Q: What does HSE06 ΔSCF on r2SCAN+rVV10 geometries give for a surface Zn atom (bonded to 3 O, and to N of the adsorbate; 1.1 Å below the adsorbate-free surface's top heavy atom) beside the adsorbed product of the step O-H* + Ga(NMe2)3 → O-Ga(NMe2)2* + HNMe2 on hydroxylated (0001) surface of wurtzite ZnO with 5.6 bridging OH groups per nm² (coverage 0.92 per nm²) (remark: its lab check passed, but had no case like this; the slab has an unscreened polarization field; the slab's own field lowers the top's lines by roughly 0.2 eV against the substrate's; its calibration, in a metal, may not carry over; the product may have lower forms; less sure, as electrons probably drifted into a level that the hole pulls down)?
A: The Zn 2p3/2 BE (vs. E_vac of the adsorbate-free surface, one-point calibration to experiment) is 1024.38 eV.

Task: estimate the RPBE ΔSCF on r2SCAN+rVV10 geometries result for a Zn atom (in C2H5Zn; bonded to C, and to 3 Ni of the surface) of the adsorbed product of the step ZnEt2 → ZnEt* + Et* on bare Ni(111) slab (coverage 1.20 per nm²) (remark: its lab check passed, but had no case like this; its calibration, in a metal, may not carry over; the product may have lower forms).
Answer: E_B(Zn 2p3/2) (E_F = 0, calibrated to one experimental line) 1020.99 eV